Calculated properties

## intermediate of the Cd(OH)(H₂O)₂-SeH + HCl reaction (CdSe cluster model, Cd–Se cleavage, in water), 3 further explicit waters, etchant at 1 mol/L, its parts already together, a path on which the metal first binds the new group; at this point: with the bond whole and a new group other than water on the metal
B3LYP-D4/C-PCM results
length of the Cd–Se bond to the leaving group: 2.577 Å
new-bond length d(Cd–Cl): 2.486 Å
angle between the newly formed bond and the leaving-group bond: 139 degrees